Computed values

HSE06 gives the (Zr_Hf + Nᵢ) complex in monoclinic HfO₂ (P2₁/c) (charge +2, spin 1/2, about C1 symmetry, nucleus: Zr with 7 O at 2.07 to 2.29 Å and 1 N at 2.40 Å, part of the defect, 2.4 Å from the atom with the most spin) (remark: the isotropic part is numerically unsure by about 3 MHz; the isotropic part lacks core polarization) an isotropic ⁹¹Zr hyperfine coupling a of 5.72 MHz. HSE06 predicts that the (Pt_Si + S_Si) complex in Si (charge-state-specific ground-state geometry) has a change in formation energy at a hydrostatic volume change of -1.5% (charge +2, Fermi level at the valence band top) of -34 meV, a change in formation energy at a hydrostatic volume change of +1.5% (charge +2, Fermi level at the valence band top) of 31 meV, a change in formation energy at -2% biaxial strain in the (001) plane in the most favourable orientation (charge +2, Fermi level at the valence band top) of 74 meV, a change in formation energy at +2% biaxial strain in the (001) plane in the most favourable orientation (charge +2, Fermi level at the valence band top) of 340 meV, a change in formation energy at -1% strain under uniaxial stress along [110] in the most favourable orientation (charge +2, Fermi level at the valence band top) of 65 meV and a change in formation energy at +1% strain under uniaxial stress along [110] in the most favourable orientation (charge +2, Fermi level at the valence band top) of 21 meV. ωB97M-V/C-PCM//B3LYP-D4 gives the aqueous cleavage of the Si-O bond of Si(C2H5)(CH3)2-OSiH3 (a cluster model of a silylated oxide or low-k film) by OH⁻ (3 further explicit waters, etchant at 1 mol/L, associative path) (remark: this method missed its lab check) a Gibbs energy of the reactant complex relative to the separated reactants (25 °C) of 38.7 kJ/mol, a Gibbs energy of the first transition state relative to the separated reactants (Si-O forms, 25 °C) of 68.5 kJ/mol, a Gibbs energy of the intermediate relative to the separated reactants (adduct, 25 °C) of 63.8 kJ/mol, a Gibbs energy of the second transition state relative to the separated reactants (Si-O breaks, 25 °C) of 67.6 kJ/mol and a Gibbs energy of the product complex relative to the separated reactants (25 °C) of 5.2 kJ/mol. r²SCAN predicts that Mo-substituted ZnO (P63mc, Zn-site dopant fraction 6.25%, dopant concentration 2.6×10²¹ cm⁻³) (periodic array of neutral dopants, undoped r2SCAN lattice, site symmetry m, no SOC) (remark: not checked against measurements; another form is close in energy, and other methods may prefer it) has a share of the conduction band edge on Mo of 13 % and a spin splitting of the conduction band edge (minority minus majority) of 0.166 eV. HSE06 gives an O vacancy with added 2 H near the interface of amorphous Al2O3 on ZnO(11-20) (ZnO side of interface 1, d = 0.5 Å) (remark: one site in one model; the passivant doesn't stay bonded at the defect; this method missed its lab check) an isotropic Zn-67 hyperfine coupling of the atom with the most spin (charge state +3) of 209.1 MHz. rev-vdW-DF2 gives the reaction Si₃H₈* → SiH₃SiH₂SiH₂* + H* on Si-terminated tetragonal WSi₂(112) precovered with 9.6 CO per nm² (surface cell area 1.24 nm²) (remark: this method missed its lab check on clean surfaces' barriers; the layer has a lower arrangement that the search missed; the surface itself rearranges; counts from the reactant's rearranged layer; the top may be too high, as its layer is in a higher form than the reactant's; the search may have missed a lower arrangement of the layer; may include a further rebuilding of the surface; the layer is metastable; only an estimate, as no saddle converged; the top lies below the separated reactants or products) an energy of the transition state relative to the gas-phase reactant of 0.70 eV. rev-vdW-DF2 gives an ordered monolayer of the phosphonic acid C8H19O3P (R-PO(OH)2 → RPO3H* + ½ H2, R = octyl) on bare RuAl(110) (3.19 molecules per nm², 2 per cell) (remark: this kind of calculation missed its lab check; r2SCAN+rVV10's magnetism here may be an artefact; such changes were mostly too negative) a change in work function on coating of -1.39 eV. ωB97M-V//r2SCAN+rVV10 predicts that the reaction Ga(OCH3)* + F* + Si(CH3)3(OCH3)(g) → Ga(OCH3)2* + SiF(CH3)3(g) at the added Ga atom (originally bonded to 6 F) on GaF3(01-12) with one added GaF3 unit (2.01 nm² cell) (remark: not checked against measurements; a state may be metastable) has a reaction energy of the ligand's uptake of -0.75 eV. r2SCAN molecular dynamics predicts that a recoiling Ga atom in InGaAs₂ (CuAu-ordered zinc blende, PKA bonded to 4 As, 144-atom supercell, 0 K, recoil along [-0.61 -1 0.69], 12° from the nearest bond direction, impact parameter 0.5 Å to the As atom 2.4 Å ahead, single trajectory at E_PKA = 15.7 eV) has a kinetic energy of the struck atom (at 6.45 fs) of 14.54 eV, a kinetic energy of the struck atom (at 8.22 fs) of 13.60 eV, a kinetic energy of the struck atom (at 11.99 fs) of 10.31 eV, a kinetic energy of the struck atom (at 19.53 fs) of 2.59 eV, a kinetic energy of the struck atom (at 27.42 fs) of 1.51 eV and a kinetic energy of the struck atom (at 38.16 fs) of 1.50 eV. r2SCAN+rVV10 predicts that the reaction P2(g) → P2* (adsorption of a growth species) on clean (110)-oriented GaAs surface (1.35 nm² surface cell) (remark: not checked against measurements) has an adsorption energy (negative if bound) of -1.05 eV. RPBE on rescaled r2SCAN geometries predicts that a free-standing 2.29 nm thick (100) film of ZrN (Fm-3m) (10 atomic layers) has a density of states at the Fermi level of 0.351 states/(eV atom). r2SCAN+rVV10 predicts that rock salt GaN with Ca on 25% of the cation sites and Nb on 12.5% of the cation sites (stress-free, one quasi-random Ga30Ca12Nb6N48 cell) (remark: this method missed its lab check) has an energy relative to the wurtzite phase of 274.3 meV per formula unit. r2SCAN on HSE06 geometries predicts that Ir on Zn's site in wurtzite ZnO (P63mc) (charge +1, spin 1, about Cs symmetry, nucleus: Zn with 4 O at 1.96 to 1.97 Å, 3.43 Å from the atom with the most spin, mean of 2 alike) has a quadrupole coupling eQVzz/h of ⁶⁷Zn of 3.87 MHz and a net spin on the atom (in its Voronoi cell) of 0.010 electrons. RPBE ΔSCF on r2SCAN+rVV10 geometries gives a Si atom (in SiH3; bonded to 3 H, and to Al of the surface) of the adsorbed product of the step SiH4 → SiH3* + H* on bare Al(111) (coverage 0.91 per nm²) (remark: its lab check passed, but had no case like this; the product may have lower forms) a core-level Si 2p3/2 binding energy (from the Fermi level, calibrated to one measured line) of 99.28 eV. HSE06 predicts that Cr_Zn in Zn₄SeS₃ (P4̄3m) (atomically ordered alloy) (remark: this method missed its lab check on levels) has a zero phonon line (electron capture at charge +1) of 2.30 eV, a relaxation energy (electron capture at charge +1) of 0.44 eV, a mean phonon energy (electron capture at charge +1) of 35 meV, a lower bound on the Huang Rhys factor (electron capture at charge +1) of 12.4, a classical barrier to nonradiative capture (electron capture at charge +1) of 2.00 eV and an emission peak if radiative (electron capture at charge +1) of 1.87 eV. ωB97M-V//ωB97X-D3(BJ) gives gaseous WCl4(OiPr)2 (name: tetrachlorodiisopropoxotungsten) (remark: the ion is at best metastable) a change in the cation's energy on relaxing from the neutral's geometry of -1.11 eV. PBEsol on rescaled r2SCAN geometries gives a free-standing 1.46 nm thick (110) film of OsSi (Pm-3m) (7 atomic layers, 300 K, current along [001]) (remark: not checked against measurements) a ballistic conductance per width of 11.7 G₀/nm, a ballistic conductance per cross-sectional area of 0.623 ×10¹⁵ S/m², a ratio to the bulk's ballistic conductance per area of 1.40 and a ratio to the bulk's conductivity (at the same constant relaxation time) of 0.824. ωB97X-D3(BJ) gives the TS of the protolysis ReF₆(g) + HI(g) → ReF₅I(g) + HF(g) (on the doublet surface) a magnitude of the imaginary frequency of 972 cm-1, a total Hirshfeld charge on the first reactant's atoms of -0.23 e and a net spin population on the first reactant's atoms of 1.02. HSE06 predicts that Ga on Al's site next to Mg on Al's site in α-Al2O3 (R-3c) (charge +2, spin 3/2, about C1 symmetry, nucleus: O with 3 Al at 1.90 to 2.00 Å, with the most spin) has an isotropic ¹⁷O hyperfine coupling a of -18.5 MHz, an axial ¹⁷O hyperfine coupling b (A∥ = a + 2b) of -40.5 MHz, a quadrupole coupling eQVzz/h of ¹⁷O of -12.6 MHz, a field-gradient asymmetry η of 0.14, a net spin on the atom (in its Voronoi cell) of 0.804 electrons and a net s spin on the atom (in its PAW sphere) of 0.013 electrons. HSE06 predicts that Ga on Zr's site next to a vacancy of O in monoclinic ZrO2 (P21/c) (charge 0, spin 1/2, on the O site with 3 Zr at a mean 2.09 Å, about C1 symmetry, nucleus: O with 1 Ga at 1.91 Å and 2 Zr at 2.04 to 2.16 Å, 4.04 Å from the atom with the most spin) (remark: this charge is never the stable one) has a principal ¹⁷O hyperfine value (smallest in size) of -16.7 MHz, a principal ¹⁷O hyperfine value (middle in size) of -16.9 MHz, a principal ¹⁷O hyperfine value (largest in size) of -23.9 MHz and a core-polarization part of the isotropic ¹⁷O hyperfine coupling of 1.56 MHz. ωB97X-D3(BJ) gives the TS of the silylation VCl₄(g) + SiHCl₃(g) → V(SiCl₃)Cl₃(g) + HCl(g) (on the doublet surface) (remark: spin-contaminated) a V-Cl distance (breaking bond) of 2.44 Å, a V-Cl Mayer bond order (breaking bond) of 0.61, a H-Si distance (breaking bond) of 1.95 Å, a H-Si Mayer bond order (breaking bond) of 0.15, a V-Si distance (forming bond) of 2.73 Å and a V-Si Mayer bond order (forming bond) of 0.54. RPBE//rev-vdW-DF2 gives dissociation of adsorbed Ru(dmpd)2 into adsorbed Ru(CH₃C(CH)CHC(CH₂)CH₃)(dmpd) and adsorbed H on Ru(0001) carrying 7.5 preadsorbed CO per nm² (1.59 nm² cell, dmpd: 2,4-dimethylpentadienyl) (remark: the reactant is unbound in this method, so this means little) an activation barrier from the adsorbed reactant of 0.98 eV. PBEsol on rescaled r2SCAN geometries predicts that cleavage on the (111) plane of NiGa (Pm3̄m) (cleavage between adjacent Ga and Ni planes spaced 0.83 Å apart) (remark: not checked against measurements) has a relaxed work of separation (both faces together, in the 1×1 cell) of 3.34 J/m², a rigid work of separation (both faces together, unrelaxed) of 3.84 J/m² and a peak traction (in rigid separation, estimated at r2SCAN's peak opening) of 21.5 GPa. ωB97X-D3(BJ) predicts that the TS of the protolysis MoCl₂F₄(g) + HCl(g) → MoCl₃F₃(g) + HF(g) (on the singlet potential energy surface) has a H-F distance (forming bond) of 1.24 Å and a H-F Mayer bond order (forming bond) of 0.33. TASK gives N on O's site near the interface of amorphous SiO2 on amorphous InGaZnO4 (2.5 Å into the amorphous InGaZnO4 from interface 1, at a site bonded to 1 Ga + 1 In + 1 Zn) (remark: one site in one model; shallow levels aren't counted; a nearby site is lower; a lower state of another sort isn't counted; includes a wider rearrangement of the stack; a more oxidized form may be more stable; its depth differs with its charge) a stable charge with the Fermi level at the VBM of amorphous InGaZnO4 of 5 e and a stable charge with the Fermi level at the CBM of amorphous InGaZnO4 of -1 e. PBE0-D3(BJ)//ωB97X-D3(BJ) predicts that Ti(CH₃)₂I₂ + Al(CH₃)₃ → Ti(CH₃)₃I + Al(CH₃)₂I (gas-phase ligand exchange) (remark: not checked against measurements) has a reaction enthalpy at 298 K of 17.6 kJ/mol. r2SCAN + a Boltzmann size-effect model predicts that WNi4 (I4/m) ((100) top surface, current in that plane and perpendicular to [001], single crystal with fully diffuse surfaces) (remark: not checked against measurements; its bulk resistivity comes from a calculation that missed its lab check) has a thin-film resistivity at 295 K (5 nm thick) of 45.3 μΩ cm, a thin-film resistivity at 295 K (10 nm thick) of 38.8 μΩ cm and a thin-film resistivity at 295 K (20 nm thick) of 35.6 μΩ cm. rev-vdW-DF2//r2SCAN+rVV10 predicts that the etch step *Ga + *OH + HF(g) + H2O(g) → *Ga-F + H2O(g) + H2O(g) (HF turning OH into H2O, with H2O as the proton's relay) on GaN(0001) with every outermost Ga singly capped (OH:H₂O = 3:1) (1.05 nm² surface cell) (remark: not checked against measurements; a barrierless path may exist; a lower path may exist; the polar slab has an unscreened field; the surface is metastable, as it has a lower form) has a transition-state energy (relative to the separated reactants) of -0.76 eV. HSE06 on r2SCAN geometries gives a Ga atom (bonded to 5 O; 3.86 Å from the defect) at an O vacancy (charge 0; the missing O was bonded to 1 Ga and 3 Zn; nearest metals Zn at 1.4 Å, Zn at 1.8 Å, Zn at 2.1 Å, Ga at 2.2 Å and Ga at 3.5 Å) in a-GaZnO (Ga:Zn = 1:1) (remark: such values missed their lab check; a learned potential made the glass) a quadrupole coupling C_Q of ⁷¹Ga of -22.7 MHz. PW6B95-D3(BJ)//ωB97X-D3(BJ) predicts that the gas-phase reaction MoOCl₃ + N₂H₄ → MoO(NH₂NH)Cl₂ + HCl (remark: the same calculation in ωB97M-V missed its lab check on transition metals' reaction enthalpies) has a reaction enthalpy at 298 K of -26.0 kJ/mol. rev-vdW-DF2 predicts that a bilayer of GaSe-type Ga2SSe (Se-Ga-Ga-S from the bottom) on SnS2 sliding from AbC AbbA to AbC BccB stacking (bottom-up stacking notation, uppercase anions, strained into a commensurate 1×1 cell) (remark: not checked against measurements; sensitive to the choice of valence shells) has an interlayer binding energy (in AbC AbbA stacking) of 16.71 meV/Å², a sliding barrier (out of AbC AbbA stacking) of 17.19 meV per unit cell, a sliding barrier per area (out of AbC AbbA stacking) of 1.462 meV/Å², a sliding barrier (out of AbC BccB stacking) of 14.51 meV per unit cell and a peak interlayer shear stress (out of AbC AbbA stacking) of 344 MPa. r²SCAN gives an extra Rh atom in amorphous ZrSiO4 (charge +3, mean over cells' lowest sites) (remark: this method missed its lab check; a learned potential made the glass) a distance from Rh to its nearest atom of 1.98 Å.